Computed values

[MACE-MPA-0 (machine-learned potential)] ordered YAgSe0.75S0.25Te (Cm, No. 8): bulk elastic modulus = 51 GPa